trigonal TaMoS2Se2 (No. 156), neutral antisite molybdenum on the selenium sublattice (site 1 of 4), 36-atom supercell
functional: rVV10
density of states within about 0.4 eV of the Fermi level: 0.492 states/eV per atom

monoclinic Ti3C2O (No. 12), tin atom occupying a titanium lattice site (site 1 of 2), site fraction 1/18
functional: OFR2
density of states within about 0.4 eV of the Fermi level: 0.350 states/eV per atom

C40 NbSi2, chromium atom occupying a niobium lattice site, 16.7% Cr-doped
functional: DFT (LDA)
density of states within about 0.4 eV of the Fermi level: 0.365 states/eV per atom

trigonal Si3C (No. 164), arsenic atom occupying a silicon lattice site (next to 1 C), 4.17% As-doped
functional: vdW-DF-C09
density of states within about 0.4 eV of the Fermi level: 0.234 states/eV per atom

Ru (Fm-3m), Ni substituting for Ru, 1 in 27
functional: r2SCAN+rVV10
density of states within about 0.4 eV of the Fermi level: 0.992 states/eV per atom

rhombohedral YSc2N (No. 166), neutral scandium vacancy, 36-atom supercell
functional: DFT (LDA)
density of states within about 0.4 eV of the Fermi level: 0.982 states/eV per atom

Zr2TiAl3 (P63/mmc)
functional: HSE12s
density of states within about 0.4 eV of the Fermi level: 0.675 states/eV per atom

orthorhombic LaAuCuGa2 (No. 67)
functional: DFT (r2SCAN)
density of states within about 0.4 eV of the Fermi level: 0.506 states/eV per atom

Ca2Pd9Bi (P4/mmm)
functional: r2SCAN+SOC
density of states within about 0.4 eV of the Fermi level: 0.614 states/eV per atom

trigonal TiNbCAs (No. 164)
functional: DFT-PBEsol
density of states within about 0.4 eV of the Fermi level: 0.287 states/eV per atom

monoclinic Y2RhSi2 (No. 12), neutral antisite yttrium on the rhodium sublattice, 30-atom supercell
functional: DFT (r2SCAN)
density of states within about 0.4 eV of the Fermi level: 0.587 states/eV per atom

rhombohedral BaPdNiGa (No. 160), indium atom occupying a palladium lattice site, site fraction 1/8
functional: DFT-PBEsol
density of states within about 0.4 eV of the Fermi level: 0.578 states/eV per atom

tetragonal Sc2ZrGaN (No. 123), neutral gallium vacancy, 40-atom supercell
functional: DFT-PBEsol
density of states within about 0.4 eV of the Fermi level: 0.583 states/eV per atom

tetragonal Hf3Ru2Ir (No. 123), neutral hafnium vacancy (next to 8 Ru), 24-atom supercell
functional: HSEsol
density of states within about 0.4 eV of the Fermi level: 0.209 states/eV per atom

CrPdAs (P-62m)
functional: HSE12s
density of states within about 0.4 eV of the Fermi level: 0.275 states/eV per atom
spin polarisation near the Fermi level: 19.11 %
largest spin moment on one atom: 3.702 μB

rhombohedral Pd3Pb2Se2 (No. 166)
functional: DFT (r2SCAN)
density of states within about 0.4 eV of the Fermi level: 0.345 states/eV per atom